Simulation summary

| Compound | Space group | System | Method | Remark | Result |
|---|---|---|---|---|---|
| TaSi2 | P6222 | free-standing 0.43 nm thick (10-11) film, 11 atomic layers, both faces Si-terminated and cut 0.67 Å above the next Si layer, 300 K, current along [1-210] | RPBE on rescaled r2SCAN geometries | not checked against measurements; functionals differ widely on its moments | ballistic conductance per width (Fermi level shifted by -0.2 eV) 2.03 G₀/nm; ballistic conductance per width (Fermi level shifted by -0.1 eV) 2.19 G₀/nm; ballistic conductance per width (Fermi level shifted by +0.1 eV) 1.96 G₀/nm; ballistic conductance per width (Fermi level shifted by +0.2 eV) 1.60 G₀/nm |
| Al2Sc | Fd-3m | freestanding (100) thin film (t = 0.5 nm), 5 layers, Al on both surfaces, 300 K, current ∥ more conductive in-plane <110> | r2SCAN meta-GGA | not checked against measurements | ballistic conductance per width (Fermi level shifted by -0.2 eV) 3.71 G₀/nm; ballistic conductance per width (Fermi level shifted by -0.1 eV) 3.62 G₀/nm; ballistic conductance per width (Fermi level shifted by +0.1 eV) 2.69 G₀/nm; ballistic conductance per width (Fermi level shifted by +0.2 eV) 2.80 G₀/nm |
| Ti (titanium) | P6_3/mmc | freestanding (0001) thin film (t = 0.23 nm), 1-atomic-layer slab, [11-20] transport direction, 300 K | RPBE on rescaled r2SCAN geometries | not checked against measurements | ballistic conductance per width 5.21 G₀/nm; ballistic conductance per cross-sectional area 1.72 ×10¹⁵ S/m²; ratio to the bulk's ballistic conductance per area 2.78; ratio to the bulk's conductivity (at the same constant relaxation time) 4.07; share of the ballistic conductance in the majority spin channel 77 % |
| Nb (niobium metal) | Im-3m | freestanding (110) thin film (t = 0.7 nm), 3 layers of atoms, upper face decorated with ordered nitrogen adatoms (6.4 nm⁻²), J ∥ [1-1-1], T = 300 K | RPBE on rescaled r2SCAN geometries | not checked against measurements | ballistic conductance per width (Fermi level shifted by -0.2 eV) 8.42 G₀/nm; ballistic conductance per width (Fermi level shifted by -0.1 eV) 8.76 G₀/nm; ballistic conductance per width (Fermi level shifted by +0.1 eV) 8.96 G₀/nm; ballistic conductance per width (Fermi level shifted by +0.2 eV) 9.58 G₀/nm |
| MoP (molybdenum phosphide) | P-6m2 | freestanding (0001) thin film (t = 3.02 nm), 19-atomic-layer slab, Mo termination on both surfaces, ordered N overlayer adsorbed on the upper one at a coverage of 5.5 atoms/nm², 300 K, current ∥ [1-100] | RPBE on rescaled r2SCAN geometries | not checked against measurements | ballistic conductance per width (Fermi level shifted by -0.2 eV) 20.1 G₀/nm; ballistic conductance per width (Fermi level shifted by -0.1 eV) 20.1 G₀/nm; ballistic conductance per width (Fermi level shifted by +0.1 eV) 19.3 G₀/nm; ballistic conductance per width (Fermi level shifted by +0.2 eV) 18.5 G₀/nm |
| TaC (tantalum monocarbide) | Fm-3m | freestanding (111) thin film (t = 2.97 nm), 23 atomic layers, Ta-terminated on both sides, T = 300 K, transport along [10-1] | PBEsol on rescaled r2SCAN geometries | not checked against measurements | ballistic conductance per width 23.1 G₀/nm; ballistic conductance per cross-sectional area 0.606 ×10¹⁵ S/m²; ratio to the bulk's ballistic conductance per area 0.560; ratio to the bulk's conductivity (at the same constant relaxation time) 0.334 |
| WSi2 (tungsten disilicide) | I4/mmm | freestanding (110) thin film (t = 1.14 nm), 5 layers of atoms, upper face decorated with ordered fluorine adatoms (5.6 nm⁻²), J ∥ [1-10], T = 300 K | PBEsol on rescaled r2SCAN geometries | not checked against measurements; functionals differ widely on its moments | ballistic conductance per width 6.43 G₀/nm; ballistic conductance per cross-sectional area 0.439 ×10¹⁵ S/m²; ratio to the bulk's ballistic conductance per area 3.19; ratio to the bulk's conductivity (at the same constant relaxation time) 1.58; ratio to the clean film's ballistic conductance (along the same crystal direction) 0.927 |
| CuAl2 | I4/mcm | free-standing 1.12 nm thick (101) film, 18 atomic layers, both faces Al-terminated and cut 0.34 Å above the next Cu layer, with 4.3 H atoms/nm² adsorbed in an ordered layer on the top face, 300 K, current along [1-1-1] | PBEsol on rescaled r2SCAN geometries | not checked against measurements | ballistic conductance per width 7.28 G₀/nm; ballistic conductance per cross-sectional area 0.501 ×10¹⁵ S/m²; ratio to the bulk's ballistic conductance per area 0.510; ratio to the bulk's conductivity (at the same constant relaxation time) 0.309 |
| Pt (platinum) | Fm-3m | freestanding (111) thin film (t = 1.13 nm), 5 layers of atoms, upper face decorated with ordered oxygen adatoms (7.5 nm⁻²), J ∥ [10-1], T = 300 K | RPBE on rescaled PBEsol geometries | not checked against measurements | ballistic conductance per width 16.0 G₀/nm; ballistic conductance per cross-sectional area 1.08 ×10¹⁵ S/m²; ratio to the bulk's ballistic conductance per area 0.535; ratio to the bulk's conductivity (at the same constant relaxation time) 0.295; ratio to the clean film's ballistic conductance (along the same crystal direction) 0.587 |
| CoSi (cobalt monosilicide) | P2_13 | freestanding (100) thin film (t = 1.75 nm), 32 atomic layers, Co/Si termination on both surfaces, each cut 0.87 Å above the next Co/Si layer, ordered F adlayer on the top surface at 5.2 atoms/nm², T = 300 K, transport along the lower-conductance in-plane <100> direction | PBEsol on rescaled r2SCAN geometries | not checked against measurements; functionals differ widely on its moments | ballistic conductance per width 4.14 G₀/nm; ballistic conductance per cross-sectional area 0.183 ×10¹⁵ S/m²; ratio to the bulk's ballistic conductance per area 2.42; ratio to the bulk's conductivity (at the same constant relaxation time) 1.73; ratio to the clean film's ballistic conductance (along the same crystal direction) 0.927 |
| Pd2Al3 | P-3m1 | freestanding (0001) thin film (t = 1.03 nm), [1-100] transport at 300 K, 10 atomic layers, two Al-terminated surfaces with an as-cut outer Al–Pd interlayer distance of 1.02 Å | PBEsol + non-self-consistent spin-orbit coupling on rescaled r2SCAN geometries | not checked against measurements | ballistic conductance per width (Fermi level shifted by -0.2 eV) 7.98 G₀/nm; ballistic conductance per width (Fermi level shifted by -0.1 eV) 7.01 G₀/nm; ballistic conductance per width (Fermi level shifted by +0.1 eV) 7.01 G₀/nm; ballistic conductance per width (Fermi level shifted by +0.2 eV) 7.02 G₀/nm |
| Mo (molybdenum) | Im-3m | freestanding (110) thin film (t = 4.91 nm), conduction along [1-1-1] at 300 K, 22 atomic planes thick | r2SCAN meta-GGA | not checked against measurements | ballistic conductance per width (Fermi level shifted by -0.2 eV) 71.8 G₀/nm; ballistic conductance per width (Fermi level shifted by -0.1 eV) 74.3 G₀/nm; ballistic conductance per width (Fermi level shifted by +0.1 eV) 79.6 G₀/nm; ballistic conductance per width (Fermi level shifted by +0.2 eV) 85.3 G₀/nm |
| W2N (ditungsten nitride) | I4_1/amd | freestanding (001) thin film (t = 1.18 nm), 18-atomic-layer film, top and bottom W-terminated, cut placed 0.14 Å above the next N layer, 300 K, current along whichever in-plane ⟨100⟩ axis conducts more | RPBE on rescaled r2SCAN geometries | not checked against measurements | ballistic conductance per width 12.1 G₀/nm; ballistic conductance per cross-sectional area 0.786 ×10¹⁵ S/m²; ratio to the bulk's ballistic conductance per area 0.890; ratio to the bulk's conductivity (at the same constant relaxation time) 0.732 |
| PdSi (palladium monosilicide) | Pnma | freestanding (010) thin film (t = 1.21 nm), conduction along [001] at 300 K, 7 atomic planes thick | r2SCAN meta-GGA | not checked against measurements | ballistic conductance per width 6.10 G₀/nm; ballistic conductance per cross-sectional area 0.391 ×10¹⁵ S/m²; ratio to the bulk's ballistic conductance per area 0.856; ratio to the bulk's conductivity (at the same constant relaxation time) 0.539 |
| Os2Al3 | I4/mmm | freestanding (001) thin film (t = 0.71 nm), [010] transport at 300 K, 5 atomic layers, two Al-terminated surfaces with an as-cut outer Al–Os interlayer distance of 1.26 Å | RPBE on rescaled r2SCAN geometries | not checked against measurements | ballistic conductance per width (Fermi level shifted by -0.2 eV) 7.03 G₀/nm; ballistic conductance per width (Fermi level shifted by -0.1 eV) 5.36 G₀/nm; ballistic conductance per width (Fermi level shifted by +0.1 eV) 4.22 G₀/nm; ballistic conductance per width (Fermi level shifted by +0.2 eV) 3.95 G₀/nm |
| PtAl2 (platinum dialuminide) | Fm-3m | freestanding (100) thin film (t = 3.15 nm), 21 atomic layers, Al-terminated on both sides, T = 300 K, transport along [011] | PBEsol + non-self-consistent spin-orbit coupling on rescaled r2SCAN geometries | not checked against measurements | ballistic conductance per width (Fermi level shifted by -0.2 eV) 30.5 G₀/nm; ballistic conductance per width (Fermi level shifted by -0.1 eV) 28.8 G₀/nm; ballistic conductance per width (Fermi level shifted by +0.1 eV) 27.9 G₀/nm; ballistic conductance per width (Fermi level shifted by +0.2 eV) 28.4 G₀/nm |
| PtAl | P2_13 | freestanding (100) thin film (t = 0.73 nm), thickness: 6 atomic layers, both terminations: Al/Pt, cut 0.92 Å above the next Al/Pt layer, top-face adsorbate: H (ordered, 4.2 atoms/nm²), T: 300 K, current: in-plane <100> axis of higher conductance | PBEsol + non-self-consistent spin-orbit coupling on rescaled r2SCAN geometries | not checked against measurements | ballistic conductance per width (Fermi level shifted by -0.2 eV) 4.95 G₀/nm; ballistic conductance per width (Fermi level shifted by -0.1 eV) 3.97 G₀/nm; ballistic conductance per width (Fermi level shifted by +0.1 eV) 3.49 G₀/nm; ballistic conductance per width (Fermi level shifted by +0.2 eV) 3.35 G₀/nm |
| TaAs (tantalum arsenide) | I4_1md | freestanding (001) thin film (t = 0.59 nm), 4 atomic planes, different top and bottom terminations (top: Ta), ordered array of 8.4 H adatoms per nm² on the upper surface, at 300 K, current flow in the poorer-conducting in-plane ⟨100⟩ direction | RPBE on rescaled r2SCAN geometries | not checked against measurements; functionals differ widely on its moments | ballistic conductance per width (Fermi level shifted by -0.2 eV) 2.99 G₀/nm; ballistic conductance per width (Fermi level shifted by -0.1 eV) 3.10 G₀/nm; ballistic conductance per width (Fermi level shifted by +0.1 eV) 2.52 G₀/nm; ballistic conductance per width (Fermi level shifted by +0.2 eV) 2.15 G₀/nm |
| Ta2N (ditantalum nitride) | P-3m1 | freestanding (0001) thin film (t = 3.92 nm), [1-100] transport at 300 K, 24 atomic layers, two Ta-terminated surfaces with an as-cut outer Ta–N interlayer distance of 1.26 Å | PBEsol on rescaled r2SCAN geometries | not checked against measurements | ballistic conductance per width (Fermi level shifted by -0.2 eV) 30.9 G₀/nm; ballistic conductance per width (Fermi level shifted by -0.1 eV) 26.7 G₀/nm; ballistic conductance per width (Fermi level shifted by +0.1 eV) 28.9 G₀/nm; ballistic conductance per width (Fermi level shifted by +0.2 eV) 29.7 G₀/nm |
| Os (osmium) | P6_3/mmc | freestanding (0001) thin film (t = 0.65 nm), 3 layers of atoms, upper face decorated with ordered hydrogen adatoms (7.7 nm⁻²), J ∥ [11-20], T = 300 K | r2SCAN meta-GGA | not checked against measurements | ballistic conductance per width 10.1 G₀/nm; ballistic conductance per cross-sectional area 1.21 ×10¹⁵ S/m²; ratio to the bulk's ballistic conductance per area 1.03; ratio to the bulk's conductivity (at the same constant relaxation time) 0.763; ratio to the clean film's ballistic conductance (along the same crystal direction) 0.818 |
| TiSi2 (titanium disilicide) | Fddd | freestanding (111) thin film (t = 1.24 nm), a<b<c axis convention, 20 atomic layers, both sides ending in Si with the cut 0.28 Å above the next Si layer, ordered layer of adsorbed H (4.4 atoms/nm²) on the top surface, evaluated at 300 K for current along [1-10] | RPBE on rescaled r2SCAN geometries | not checked against measurements | ballistic conductance per width (Fermi level shifted by -0.2 eV) 6.58 G₀/nm; ballistic conductance per width (Fermi level shifted by -0.1 eV) 6.05 G₀/nm; ballistic conductance per width (Fermi level shifted by +0.1 eV) 5.02 G₀/nm; ballistic conductance per width (Fermi level shifted by +0.2 eV) 4.58 G₀/nm |
| Co (cobalt) | P6_3/mmc | freestanding (0001) thin film (t = 0.79 nm), 4 layers of atoms, upper face decorated with ordered nitrogen adatoms (9.6 nm⁻²), J ∥ [1-100], T = 300 K | RPBE on rescaled PBEsol geometries | not checked against measurements; a lower magnetic state may have been missed | ballistic conductance per width 10.4 G₀/nm; ballistic conductance per cross-sectional area 0.988 ×10¹⁵ S/m²; ratio to the bulk's ballistic conductance per area 0.954; ratio to the bulk's conductivity (at the same constant relaxation time) 0.609; share of the ballistic conductance in the majority spin channel 42 %; ratio to the clean film's ballistic conductance (along the same crystal direction) 0.917 |
| HfSi2 | Cmcm | free-standing 1.89 nm thick (110) film, 32 atomic layers, both faces Si-terminated and cut 0.38 Å above the next Si layer, 300 K, current along [1-10] | RPBE on rescaled r2SCAN geometries | not checked against measurements | ballistic conductance per width 4.23 G₀/nm; ballistic conductance per cross-sectional area 0.172 ×10¹⁵ S/m²; ratio to the bulk's ballistic conductance per area 0.686; ratio to the bulk's conductivity (at the same constant relaxation time) 0.415 |
| TaN | Fm-3m | free-standing 1.14 nm thick (111) film, 9 atomic layers, both faces Ta-terminated, 300 K, current along [1-21] | PBEsol on rescaled r2SCAN geometries | not checked against measurements | ballistic conductance per width (Fermi level shifted by -0.2 eV) 12.5 G₀/nm; ballistic conductance per width (Fermi level shifted by -0.1 eV) 13.8 G₀/nm; ballistic conductance per width (Fermi level shifted by +0.1 eV) 14.1 G₀/nm; ballistic conductance per width (Fermi level shifted by +0.2 eV) 14.6 G₀/nm |